DFT results

tetragonal AuCFeLa2 (space group P4/mmm) was studied in r²SCAN, where its calculated fundamental gap including spin–orbit effects equals 0.00 eV.

tetragonal AgAu4Sc5 (space group P4/mmm) was studied in r²SCAN, where its calculated fundamental gap including spin–orbit effects equals 0.00 eV.

Within r²SCAN, orthorhombic Nb6SnV (space group Cmmm) is found to have a calculated fundamental gap including spin–orbit effects of 0.00 eV.

Within r²SCAN, Y2W2C3 (space group C2/m) is found to have a calculated fundamental gap including spin–orbit effects of 0.00 eV.

Within HSE06, CoTaTe4 (space group Pmn21) is found to have a calculated fundamental gap including spin–orbit effects of 0.00 eV.

Sr2MgAu7 (space group P-4m2) was studied in r²SCAN, where its calculated fundamental gap including spin–orbit effects equals 0.00 eV.

BiCmI6 (space group C2) was studied in r²SCAN+rVV10, where its calculated fundamental gap including spin–orbit effects equals 1.89 eV.

Within r²SCAN, Li2UZr2Se6 (space group C2/m) is found to have a calculated fundamental gap including spin–orbit effects of 0.00 eV.

Within r²SCAN, CaPtZn11 (space group C2/m) is found to have a calculated fundamental gap including spin–orbit effects of 0.00 eV.

Within HSE06, orthorhombic ordered Mg0.875Cd0.0625Zn0.0625O (space group Pmmm) is found to have a calculated fundamental gap including spin–orbit effects of 4.10 eV.

Within r²SCAN, Y3AuAl3 (space group C2/m) is found to have a calculated fundamental gap including spin–orbit effects of 0.00 eV.

Within r²SCAN, orthorhombic CoIr2W (space group Amm2) is found to have a calculated fundamental gap including spin–orbit effects of 0.00 eV.

Within HSE06, monoclinic Se2SiTeY4 (space group P2/m) is found to have a calculated fundamental gap including spin–orbit effects of 0.00 eV.

Within r²SCAN, cubic IrNiSnZn (space group F-43m) is found to have a calculated fundamental gap including spin–orbit effects of 0.00 eV.

orthorhombic PtSbSe (space group Pmn21) was studied in r²SCAN, where its calculated fundamental gap including spin–orbit effects equals 0.00 eV.

Within r²SCAN, triclinic Au6GaZn (space group P-1) is found to have a calculated fundamental gap including spin–orbit effects of 0.00 eV.

Within r²SCAN, monoclinic BiNb2Ti4 (space group C2) is found to have a calculated fundamental gap including spin–orbit effects of 0.00 eV.

Mn2Pd2PtCu2 (space group C2/m) was studied in r²SCAN, where its calculated fundamental gap including spin–orbit effects equals 0.00 eV.

orthorhombic BiGaSnSr2 (space group Pmmn) was studied in HSE06, where its calculated fundamental gap including spin–orbit effects equals 0.00 eV.

tetragonal O2OsP2Pr2Ru (space group P-4m2) was studied in r²SCAN (remark: 4f levels left out), where its calculated fundamental gap including spin–orbit effects equals 0.00 eV.

Within r²SCAN+rVV10, monoclinic Br7FTl3 (space group Cm) is found to have a calculated fundamental gap including spin–orbit effects of 0.00 eV.

tetragonal Au3PtZr2 (space group P4mm) was studied in r²SCAN, where its calculated fundamental gap including spin–orbit effects equals 0.00 eV.

orthorhombic La2Te5YZn (space group Cmc21) was studied in r²SCAN+rVV10, where its calculated fundamental gap including spin–orbit effects equals 0.00 eV.

rhombohedral Ni2PdSn4 (space group R-3m) was studied in r²SCAN, where its calculated fundamental gap including spin–orbit effects equals 0.00 eV.